DFT results

CsNCO in R3m; MACE-MPA-0 (machine-learned potential); enthalpy of formation -1.11 eV/atom
Hf2S3Se in Pm, -0.75% biaxial strain in the (100) plane; r²SCAN+D3(BJ) (remark: without LO-TO splitting); highest Γ-point phonon frequency 330 cm⁻¹
BeZnSe2 in Pmn21; evGW@r²SCAN; calculated smallest direct gap 3.642 eV
Ir4Cu3 in R3; SevenNet-0 (machine-learned potential); volume per atom 13.6 Å3/atom
delafossite CuAlO2 in R-3m, +1.5% biaxial strain in the (10-10) plane; PET-OMat-S (machine-learned potential); min. optical phonon freq. at Γ (imag. as negative) 149.9 cm⁻¹; lattice thermal conductivity (κxx + κyy + κzz)/3 at room temperature 40.80 W/(m·K); 300 K lattice thermal conductivity (LTC) transverse to the c axis 34.84 W/(m·K); phonon thermal conductivity along the c-axis at room temperature 52.70 W/(m·K); average lattice thermal conductivity of the isotopically pure crystal at room temperature 41.23 W/(m·K) [experiment: unstrained CuAlO2 (delafossite, R-3m): thermal conductivity = 3.5 W/(m K) (298 K, bulk material)]
Au2Ag3 in R-3m; optB88-vdW; density of states N(E) averaged over approximately EF ± 0.2 eV 0.273 states/eV per atom
NaPtPO4 in I4/mcm; EV93; calculated Eg 2.35 eV
Ti3Ir2NiGa3 in P-62m; WC; density of states N(E) averaged over approximately EF ± 0.2 eV 0.345 states/eV per atom